DFT results

Formula; System; Theory; Restoring force on CH3 at 6.68 fs [eV/Å]; Restoring force on CH3 at 14.52 fs [eV/Å]; Restoring force on CH3 at 24.44 fs [eV/Å]; Restoring force on CH3 at 39.26 fs [eV/Å]; Restoring force on CH3 at 58.76 fs [eV/Å]; Restoring force on CH3 at 82.76 fs [eV/Å]
α-cristobalite SiO2(101) with 2.4 OSiMe3 and 2.4 OH per nm²; recoil ejection of CH3 from the surface, kick along the outward normal to the group CH3 as a whole, which has 1 C-Si bond to the surface and whose C lies 1.00 Å below the highest atom, 1.63 nm² cell at 0 K, one trajectory after a recoil of 5.055 eV; r2SCAN molecular dynamics; 2.84; 2.85; 2.23; 0.82; 0.31; 0.06